At the r2SCAN+rVV10 level, monoclinic NbNi2Te3 [P21/m, monoclinic] shows a shear modulus of 19.8 GPa, a Young's modulus of 50.6 GPa, a Poisson ratio of 0.28, a density of 7.20 g/cm³, a hydrostatic bulk modulus of 32.1 GPa and a universal anisotropy index of 2.7.

According to r2SCAN meta-GGA, CaLaRh4Ge4 [P4/mmm] has a calculated band gap of 0.00 eV.

At the r2SCAN meta-GGA level, Sr2PtSi2 [C2/m] shows a nearest neighbours (Pt–Si) of 2.45 Å, a nearest neighbours (Si–Si) of 2.46 Å and a nearest neighbours (Sr–Si) of 3.16 Å.

At the r2SCAN meta-GGA level, monoclinic calcium dodecahydro-closo-dodecaborate [C2/c, monoclinic] shows a mean electron effective mass of 0.72 electron masses.